Calculated properties

amorphous InGaZnO_x (In/Ga/Zn molar ratio 1/2/1), In atom (neighbours O at 2.08, 2.16, 2.17, 2.23 and 2.27 Å; nearest metal Ga at 2.93 Å; 3.03 Å from the defect) at an O vacancy (charge +2; the missing O was bonded to 1 In, 1 Ga and 1 Zn; nearest metals Ga at 1.9 Å, Zn at 2.1 Å, In at 3.0 Å, In at 3.1 Å and In at 3.4 Å) | r2SCAN ΔSCF (remark: not checked against measurements; a learned potential made the glass; the structure isn't a minimum in HSE06; includes a lasting rearrangement of the glass; without the cell's charged background, about 0.2 eV higher per unit of positive charge) | ΔEB(In 3d) with respect to the pristine-film In average 1.07 eV
amorphous InGaZnO_x (In/Ga/Zn molar ratio 2/1/1), In atom (neighbours O at 2.13, 2.16, 2.17 and 2.28 Å; H at 1.75 Å; nearest metal Ga at 3.16 Å; 1.75 Å from the defect) at two interstitial H from a split H2 (charge 0; as one H on metal and a hydroxyl; the metals nearest to either H are In at 1.7 Å, Zn at 2.5 Å, Ga at 2.6 Å, In at 2.6 Å and Ga at 3.0 Å) | LAK ΔSCF on r2SCAN geometries (remark: not checked against measurements; a learned potential made the glass; the structure isn't a minimum in HSE06) | ΔEB(In 3d) with respect to the pristine-film In average -0.16 eV
In2O3 in the amorphous phase, In atom (neighbours O at 2.08, 2.10, 2.16 and 2.20 Å; H at 1.88 Å; nearest metal In at 3.23 Å; 1.88 Å from the defect) at an O vacancy holding one H (charge +1; as H on metal; the missing O was bonded to 3 In; nearest metals In at 2.1 Å, In at 2.2 Å, In at 2.3 Å, In at 3.1 Å and In at 3.2 Å) | HSE06 ΔSCF on r2SCAN geometries (remark: not checked against measurements; a learned potential made the glass; without the cell's charged background, about 0.2 eV higher per unit of positive charge) | ΔEB(In 3d) with respect to the pristine-film In average 0.08 eV
non-crystalline InGaZnO4 formed by cooling at 3 kelvin per picosecond, nearest metal to an H on metal at an O vacancy holding two H (charge 0) | HSE06 ΔSCF on r2SCAN geometries (remark: not checked against measurements; a learned potential made the glass; some sites include a lasting rearrangement of the glass) | In 3d chemical shift with respect to the average In 3d binding energy in the defect-free film, highest of 7 sites where that atom is indium 0.51 eV | 1-sigma scatter of the In 3d core-electron binding energy shift (ΔCEBE) across 7 sites where the atom concerned is indium 0.32 eV
amorphous In-Ga-Zn oxide (In:Ga:Zn = 1:3:2), In atom (with a share of the trapped electrons; neighbours O at 2.09, 2.18, 2.38 and 2.40 Å; nearest metal Zn at 2.88 Å; 1.54 Å from the defect) at an O vacancy (charge 0; the missing O was bonded to 1 In, 1 Ga and 2 Zn; nearest metals In at 1.5 Å, Zn at 1.8 Å, Ga at 2.0 Å, Zn at 2.5 Å and Ga at 3.6 Å) | HSE06 ΔSCF on r2SCAN geometries (remark: not checked against measurements; a learned potential made the glass) | ΔEB(In 3d) with respect to the pristine-film In average -0.74 eV
amorphous InGaZnO_x (In/Ga/Zn molar ratio 10/1/1), In atom (neighbours O at 2.15, 2.17, 2.22 and 2.43 Å; H at 1.73 Å; nearest metal Ga at 3.17 Å; 1.73 Å from the defect) at an O vacancy holding two H (charge 0; as two H on metals; the missing O was bonded to 3 In and 1 Ga; nearest metals Ga at 1.8 Å, In at 2.3 Å, In at 2.4 Å, In at 2.5 Å and In at 3.6 Å) | r2SCAN ΔSCF (remark: not checked against measurements; a learned potential made the glass; includes a lasting rearrangement of the glass) | ΔEB(In 3d) with respect to the pristine-film In average 0.39 eV
amorphous InGaZnO_x (In/Ga/Zn molar ratio 5/1/3), In atom (with a share of the trapped electrons; neighbours O at 2.15, 2.17, 2.26 and 2.60 Å; nearest metal Zn at 2.61 Å; 3.01 Å from the defect) at interstitial H (charge -1; as a hydroxyl; nearest metals Zn at 2.4 Å, Zn at 2.5 Å, In at 2.7 Å, In at 3.0 Å and Zn at 3.1 Å) | LAK ΔSCF on r2SCAN geometries (remark: not checked against measurements; a learned potential made the glass; it may ionize in a larger cell; metals trap two of the electrons, and in HSE06 such forms are almost never as stable as charge +1; without the cell's charged background, about 0.2 eV higher per unit of positive charge) | ΔEB(In 3d) with respect to the pristine-film In average -0.98 eV
amorphous InGaZnO_x (In/Ga/Zn molar ratio 3/2/1), In atom (with a share of the trapped electrons; neighbours O at 2.15, 2.23, 2.23 and 2.33 Å; nearest metal Zn at 2.97 Å; 1.74 Å from the defect) at an O vacancy (charge 0; the missing O was bonded to 1 In, 1 Ga and 2 Zn; nearest metals In at 1.7 Å, Zn at 1.9 Å, Zn at 2.2 Å, Ga at 2.6 Å and In at 3.6 Å) | r2SCAN ΔSCF (remark: not checked against measurements; a learned potential made the glass; includes a lasting rearrangement of the glass) | ΔEB(In 3d) with respect to the pristine-film In average -0.34 eV
amorphous oxide of In and Ga in the atomic ratio 1:2, In atom (neighbours O at 2.05, 2.06, 2.10, 2.18 and 2.27 Å; nearest metal Ga at 3.25 Å; 2.58 Å from the defect) at interstitial H (charge +1; as a hydroxyl; nearest metals Ga at 2.4 Å, In at 2.6 Å, Ga at 3.1 Å, Ga at 3.2 Å and In at 3.2 Å) | LAK ΔSCF on r2SCAN geometries (remark: not checked against measurements; a learned potential made the glass; includes a lasting rearrangement of the glass; without the cell's charged background, about 0.2 eV higher per unit of positive charge) | ΔEB(In 3d) with respect to the pristine-film In average 0.26 eV
amorphous oxide of In and Ga in the atomic ratio 2:1, In atom (neighbours O at 2.06, 2.06, 2.07 and 2.17 Å; nearest metal Ga at 3.15 Å; 2.32 Å from the defect) at an O vacancy (charge +2; the missing O was bonded to 2 In and 1 Ga; nearest metals Ga at 2.0 Å, In at 2.3 Å, In at 2.6 Å, Ga at 2.9 Å and Ga at 3.7 Å) | r2SCAN ΔSCF (remark: not checked against measurements; a learned potential made the glass; without the cell's charged background, about 0.2 eV higher per unit of positive charge) | ΔEB(In 3d) with respect to the pristine-film In average 0.68 eV
amorphous InGaZnO_x (In/Ga/Zn molar ratio 1/4/1), In atom (with a share of the trapped electrons; neighbours O at 2.14, 2.23, 2.35 and 2.62 Å; nearest metal Zn at 2.90 Å; 4.02 Å from the defect) at interstitial H (charge -1; as a hydroxyl; nearest metals Zn at 2.4 Å, Ga at 2.5 Å, In at 2.6 Å, Zn at 2.7 Å and Zn at 2.7 Å) | LAK ΔSCF on r2SCAN geometries (remark: not checked against measurements; a learned potential made the glass; it may ionize in a larger cell; metals trap two of the electrons, and in HSE06 such forms are almost never as stable as charge +1; without the cell's charged background, about 0.2 eV higher per unit of positive charge) | ΔEB(In 3d) with respect to the pristine-film In average -0.79 eV
amorphous In-Ga-Zn oxide (In:Ga:Zn = 2:3:1), In atom (neighbours O at 2.03, 2.08, 2.09 and 2.20 Å; nearest metal Zn at 3.10 Å; 2.44 Å from the defect) at an O vacancy (charge +2; the missing O was bonded to 1 In, 1 Ga and 1 Zn; nearest metals Zn at 2.3 Å, In at 2.4 Å, Ga at 2.6 Å, In at 3.0 Å and In at 3.2 Å) | HSE06 ΔSCF on r2SCAN geometries (remark: not checked against measurements; a learned potential made the glass; includes a lasting rearrangement of the glass; without the cell's charged background, about 0.2 eV higher per unit of positive charge) | ΔEB(In 3d) with respect to the pristine-film In average 1.18 eV
amorphous InGaZnO_x (In/Ga/Zn molar ratio 3/1/2), In atom (with a share of the trapped electrons; neighbours O at 2.23, 2.25, 2.28 and 2.30 Å; nearest metal Zn at 3.10 Å; 1.66 Å from the defect) at an O vacancy with one H 3.3 Å away (charge -1; as H on metal; the missing O was bonded to 3 In and 1 Zn; the metals nearest to the vacant site are In at 1.7 Å, In at 2.1 Å, In at 2.5 Å, In at 2.7 Å and Zn at 3.7 Å) | HSE06 ΔSCF on r2SCAN geometries (remark: not checked against measurements; a learned potential made the glass; it may ionize in a larger cell; metals trap two of the electrons, and in HSE06 such forms are almost never as stable as charge +1; without the cell's charged background, about 0.2 eV higher per unit of positive charge) | ΔEB(In 3d) with respect to the pristine-film In average -0.53 eV
amorphous InGaZnO_x (In/Ga/Zn molar ratio 4/2/3), In atom (with a share of the trapped electrons; neighbours O at 2.12, 2.15 and 2.26 Å; nearest metal Zn at 2.80 Å; 1.91 Å from the defect) at an O vacancy (charge 0; the missing O was bonded to 2 In and 2 Zn; nearest metals Zn at 1.8 Å, In at 1.9 Å, Zn at 2.1 Å, In at 2.4 Å and Ga at 3.4 Å) | HSE06 ΔSCF on r2SCAN geometries (remark: not checked against measurements; a learned potential made the glass) | ΔEB(In 3d) with respect to the pristine-film In average -0.39 eV
amorphous oxide of In and Zn in the atomic ratio 1:5, In atom (neighbours O at 2.13, 2.14, 2.17, 2.18, 2.19 and 2.23 Å; nearest metal Zn at 2.87 Å), pristine structure from quench run 3 | LAK ΔSCF on r2SCAN geometries (remark: not checked against measurements; a learned potential made the glass) | ΔEB(In 3d) with respect to the pristine-film In average -0.52 eV
amorphous HfO2 film on amorphous In3GaZn2O8, In atom (bonded to 5 O at 2.05 to 2.25 Å; 2.4 Å from the defect's centre; 4.4 Å into the amorphous In3GaZn2O8 from the interface) at interstitial H (charge +1; 6.2 Å into the amorphous In3GaZn2O8 from the interface) in a stack | r2SCAN ΔSCF on HSE06 geometries (remark: atoms' shifts narrowly missed their lab check; one small model of the interface) | In 3d XPS peak shift toward higher binding energy from the average position inside the amorphous In3GaZn2O8 before the defect is introduced 0.44 eV
amorphous InGaZnO_x (In/Ga/Zn molar ratio 2/1/3), In atom (with a share of the trapped electrons; neighbours O at 2.12, 2.37, 2.39, 2.40 and 2.50 Å; nearest metal Zn at 2.70 Å; 2.66 Å from the defect) at interstitial H (charge -1; as a hydroxyl; nearest metals Zn at 2.5 Å, Zn at 2.5 Å, In at 2.7 Å, Ga at 2.7 Å and Zn at 3.2 Å) | LAK ΔSCF on r2SCAN geometries (remark: not checked against measurements; a learned potential made the glass; it may ionize in a larger cell; metals trap two of the electrons, and in HSE06 such forms are almost never as stable as charge +1; without the cell's charged background, about 0.2 eV higher per unit of positive charge) | ΔEB(In 3d) with respect to the pristine-film In average -0.65 eV
amorphous InGaZnO_x (In/Ga/Zn molar ratio 5/1/6), In atom (with a share of the trapped electrons; neighbours O at 2.16, 2.18 and 2.21 Å; nearest metal Zn at 3.06 Å; 2.33 Å from the defect) at an O vacancy holding two H (charge 0; as one H on metal and a hydroxyl; the missing O was bonded to 2 In and 1 Ga; nearest metals Ga at 1.9 Å, In at 2.3 Å, In at 2.5 Å, Zn at 3.2 Å and Zn at 3.8 Å) | r2SCAN ΔSCF (remark: not checked against measurements; a learned potential made the glass; it may ionize in a larger cell) | ΔEB(In 3d) with respect to the pristine-film In average -1.01 eV
amorphous oxide of In and Zn in the atomic ratio 1:3, In atom (with a share of the trapped electrons; neighbours O at 2.15, 2.15, 2.23 and 2.34 Å; nearest metal Zn at 2.70 Å; 2.08 Å from the defect) at an O vacancy (charge 0; the missing O was bonded to 2 In and 1 Zn; nearest metals Zn at 1.2 Å, In at 1.9 Å, In at 2.1 Å, Zn at 3.2 Å and Zn at 3.4 Å) | r2SCAN ΔSCF (remark: not checked against measurements; a learned potential made the glass) | ΔEB(In 3d) with respect to the pristine-film In average -0.16 eV
amorphous InGaZnO_x (In/Ga/Zn molar ratio 4/1/1), In atom (with a share of the trapped electrons; neighbours O at 2.19, 2.32, 2.33 and 2.62 Å; nearest metal In at 2.94 Å; 1.34 Å from the defect) at an O vacancy (charge 0; the missing O was bonded to 2 In and 1 Ga; nearest metals In at 1.3 Å, In at 1.9 Å, Ga at 2.6 Å, Zn at 3.1 Å and In at 3.9 Å) | LAK ΔSCF on r2SCAN geometries (remark: not checked against measurements; a learned potential made the glass) | ΔEB(In 3d) with respect to the pristine-film In average 0.10 eV
amorphous Al2O3 film on amorphous InGa3Zn2O8, In atom (bonded to 6 O at 2.05 to 2.49 Å; 2.5 Å from the defect's centre; 1.5 Å into the amorphous InGa3Zn2O8 from the interface) at an O vacancy with added 2 H (charge +2; 0.1 Å into the amorphous Al2O3 from the interface) in a stack | HSE06 ΔSCF (remark: atoms' shifts narrowly missed their lab check; one small model of the interface; includes a wider rearrangement of the stack) | In 3d XPS peak shift toward higher binding energy from the average position inside the amorphous InGa3Zn2O8 before the defect is introduced 0.65 eV
amorphous In-Zn oxide (In:Zn = 5:1), In atom (neighbours O at 2.18, 2.20, 2.22, 2.26 and 2.32 Å; H at 1.78 Å; nearest metal In at 3.08 Å; 1.78 Å from the defect) at interstitial H (charge -1; as H on metal; nearest metals In at 1.8 Å, In at 2.3 Å, In at 2.5 Å, In at 3.1 Å and In at 3.1 Å) | HSE06 ΔSCF on r2SCAN geometries (remark: not checked against measurements; a learned potential made the glass; usually not the lowest form at this charge; includes a lasting rearrangement of the glass; without the cell's charged background, about 0.2 eV higher per unit of positive charge) | ΔEB(In 3d) with respect to the pristine-film In average 0.07 eV
amorphous Al2O3 film on amorphous In3GaZn2O8, In atom (bonded to 5 O at 2.08 to 2.24 Å; 2.5 Å from the defect's centre; 7.0 Å into the amorphous In3GaZn2O8 from the other interface) at an O vacancy with added 2 H (charge +4; 6.8 Å into the amorphous In3GaZn2O8 from the interface) in a stack | PBEsol ΔSCF on HSE06 geometries (remark: atoms' shifts narrowly missed their lab check; one small model of the interface; includes a wider rearrangement of the stack; an unsure alignment; the passivant doesn't stay bonded at the defect; the defect has rebonded away from its first site) | In 3d core-level shift relative to the same atom in the defect-free structure 1.16 eV | initial-state In 3d binding energy shift relative to the same atom in the defect-free structure 1.19 eV | In 3d chemical shift due to final-state effects, relative to the same atom in the defect-free system -0.03 eV
amorphous SiO2 on an amorphous InGaZnO4 substrate (structural model 2), In atom (bonded to 5 O at 2.06 to 2.27 Å and 1 F at 2.37 Å; bonded to the added F; 2.6 Å into the amorphous InGaZnO4 from the interface) at an O vacancy with added F (charge +1; 1.9 Å into the amorphous InGaZnO4 from the interface) in a stack | PBEsol ΔSCF on HSE06 geometries (remark: atoms' shifts narrowly missed their lab check; one small model of the interface) | In 3d XPS peak shift toward higher binding energy from the average position inside the amorphous InGaZnO4 before the defect is introduced 0.29 eV | In 3d initial-state shift with respect to the average binding energy in the interior of the amorphous InGaZnO4 without the defect 0.19 eV | final-state contribution to the In 3d core-level shift relative to the mean line inside defect-free amorphous InGaZnO4 0.10 eV